DFT results

Task: estimate the transition-state theory on rev-vdW-DF2//r2SCAN+rVV10 result for the etch step (*Si)SiCl3 → *SiCl + SiCl2(g) (SiCl2 leaving; once the site has reacted with 2 HCl) on Si(111) with one Cl on each top Si atom (lateral cell area of 1.15 nm²) (remark: r2SCAN+rVV10 missed its lab check on barriers; includes the strain of a crowded layer).
Answer: log10 of the rate constant of crossing the barrier in s⁻¹ (25 °C) 9.0, log10 of the rate constant of crossing the barrier in s⁻¹ (250 °C) 11.0 and log10 of the rate constant of crossing the barrier in s⁻¹ (600 °C) 12.0

Q: What does transition-state theory on r2SCAN+rVV10 give for the reaction O-H* + (O)2MoCl3* → (O)3MoCl2* + HCl (later ligand exchange; following O-H* + MoCl5 → O-MoCl4* + HCl and then O-H* + O-MoCl4* → (O)2MoCl3* + HCl; the grafted Mo is bonded to two O of the surface) on non-crystalline SiO2 with 4.1 surface OH per nm² (1.45 nm² slab cell) (remark: this method missed its lab check on barriers; one patch of a glass that a learned potential made; the products lie above the transition state)?
A: The log10 of the rate constant of crossing the barrier in s⁻¹ (100 °C) is 2.4, the log10 of the rate constant of crossing the barrier in s⁻¹ (200 °C) is 4.4, the log10 of the rate constant of crossing the barrier in s⁻¹ (300 °C) is 5.6 and the log10 of the rate constant of crossing the barrier in s⁻¹ (400 °C) is 6.5.